With HSE, we obtain for the (010) surface plane of Ca2AlSbO6 [P2_1/c, monoclinic] (2 O termination above Ca, from the bulk band edges) an ionization potential of 7.95 eV.
With HSE, we obtain for the H interstitial (H(i)) in Ge(SeO3)2 [P2_1/c, monoclinic] a (+/0) level relative to the valence band maximum of 3.25 eV, a (+/0) level's depth below the conduction band minimum of 2.57 eV, a (0/-) level relative to the valence band maximum of 4.24 eV and a (0/-) level's depth below the conduction band minimum of 1.59 eV.